First-principles data

## gaseous MoS3, name: molybdenum trisulfide
binary-encounter-Bethe (BEB) theory on G0W0 levels//ωB97X-D3(BJ) results
remark: not checked against measurements
total electron ionization cross section at 70 eV: 17.4 Å²
total electron ionization cross section at 100 eV: 16.2 Å²
total electron ionization cross section at 200 eV: 12.2 Å²
total electron ionization cross section at 500 eV: 6.85 Å²
total electron ionization cross section at 1000 eV: 4.08 Å²

## gaseous GeH3(OtBu), name: (tert-butoxy)germane
binary-encounter-Bethe (BEB) theory on G0W0 levels//ωB97X-D3(BJ) results
remark: not checked against measurements
total electron ionization cross section at 12 eV: 0.309 Å²
total electron ionization cross section at 15 eV: 2.01 Å²
total electron ionization cross section at 20 eV: 6.12 Å²
total electron ionization cross section at 30 eV: 12.1 Å²
total electron ionization cross section at 50 eV: 16.9 Å²
total electron ionization cross section at 70 eV: 17.8 Å²

## SiMe3Cl adsorbed on Ge(110), with one H on each top Ge atom, molecular adsorbate, areal density 0.74 nm⁻²
RPBE-D3//r²SCAN+rVV10 results
remark: not checked against measurements
adsorbate binding energy Eb (more negative = stronger binding): -0.32 eV

## a 2-atom Sn cluster on TiN(111), with a full layer of F in the places of the next N, lowest flat-lying form
r²SCAN+rVV10 results
remark: an idealized termination
minimum intra-cluster Sn-Sn bond length: 2.76 Å
d_min(F_surf): 3.13 Å
net Bader charge of the cluster: 0.12 e
cluster-projected net spin moment, Hirshfeld scheme: 1.8 μ_B
adhesion energy of the cluster to the support, without cluster relaxation energy (positive = attractive): 0.32 eV

## amorphous In-Ga-Zn oxide (In:Ga:Zn = 5:1:6), Zn atom (bonded to 4 O; 3.29 Å from the defect) at an O vacancy holding one H (charge +1; as H on metal; the missing O was bonded to 3 In and 1 Zn; nearest metals Zn at 2.0 Å, In at 2.3 Å, In at 2.4 Å, In at 2.8 Å and In at 2.8 Å)
LAK on r²SCAN geometries results
remark: such values missed their lab check; a learned potential made the glass
C_Q(⁶⁷Zn): 20.8 MHz

## one Zr atom filling a single Co vacancy 0.9 Å beneath the Co/Si-terminated (100) facet of CoSi, Zr moves off-site on relaxation
BEEF-vdW on rescaled rev-vdW-DF2 geometries results
remark: the same calculation in rev-vdW-DF2 missed its lab check on pure metals; run without spin, though it may be magnetic; a host atom moved far off its site
E_segr from a like site at 4.3 Å depth to this site (negative if exothermic): -2.91 eV

## α-cristobalite SiO2(101) with 4.9 single silanols per nm², S atom (in CoHS; bonded to H and Co; accepting an H bond from O) of the adsorbed product of the step O-Co(C5H5)* + H2S → O-Co(SH)* + CpH (earlier: CoCp2 binds at O-H and loses Cp as CpH), coverage 0.61 per nm²
r²SCAN ΔSCF on r²SCAN+rVV10 geometries results
remark: not checked against measurements; the product may have lower forms
S 2p3/2 core-level shift with respect to S bound to 2 H atoms in gaseous H2S: -2.33 eV
initial-state component of the S 2p3/2 binding energy shift with respect to S coordinated by 2 H atoms in gaseous H2S: -0.47 eV
final-state term of ΔBE(S 2p3/2) vs. gas-phase H2S (reference S bonded to 2 H): -1.86 eV

## fluorinated (110) surface of rutile SnO2 bearing 9.3 F atoms per nm², reaction Sn* + 4 F* + 2 Hacnac(g) → Sn vacancy + SnF2(acnac)2(g) + 2 HF(g) (acnac = 4-iminopent-2-en-2-olate) at a top Sn atom (originally bonded to 5 O and 1 F), surface area of 1.29 nm² per cell
r²SCAN+rVV10 results
remark: this method missed its lab check on which materials etch; sensitive to the slab's thickness
overall reaction energy, normalised to the number of atoms removed: 4.85 eV

## TiB2 (P6/mmm), iron diffusion via vacancies, replacing titanium, with a titanium-site vacancy as its partner
r2SCAN results
remark: not checked against measurements; may not be converged with the cell's size
solute–vacancy binding energy (positive = attractive): 0.04 eV

## gaseous Co(NO), name: nitrosylcobalt
binary-encounter-Bethe (BEB) theory on G0W0 levels//ωB97X-D3(BJ) results
remark: not checked against measurements; a ground state's spin is unsure; spin-contaminated; lacks the spin-orbit correction
k_ion (Maxwellian electrons, kBT = 2 eV): 4.8e-16 m³/s
k_ion (Maxwellian electrons, kBT = 3 eV): 2.7e-15 m³/s
k_ion (Maxwellian electrons, kBT = 5 eV): 1.3e-14 m³/s
k_ion (Maxwellian electrons, kBT = 10 eV): 5.7e-14 m³/s

## bare Co(0001), ordered monolayer of the carboxylic acid C11H5F17O2 (R-COOH → RCOO* + ½ H2, R = 1H,1H,2H,2H-perfluorodecyl), 3.17 molecules per nm², 1 per cell
r²SCAN+rVV10 on rev-vdW-DF2 geometries results
remark: this kind of calculation missed its lab check; such changes were mostly too negative
work function shift relative to the uncoated surface: 0.42 eV

## the gas-phase protolysis Pt(CH3O)(CH3)2Cp + CH3OH → Pt(CH3O)2(CH3)Cp + CH4
transition-state theory with Eckart tunneling on PW6B95-D3(BJ)//ωB97X-D3(BJ) results
remark: the same calculation in ωB97M-V missed its lab check on rates; part of the path wasn't followed, so the barrier may be higher
log10 k at 100 °C (high-pressure limit, k in cm³ molecule⁻¹ s⁻¹): -37.5
log10 k at 200 °C (high-pressure limit, k in cm³ molecule⁻¹ s⁻¹): -32.7
log10 k at 300 °C (high-pressure limit, k in cm³ molecule⁻¹ s⁻¹): -29.5
log10 k at 400 °C (high-pressure limit, k in cm³ molecule⁻¹ s⁻¹): -27.3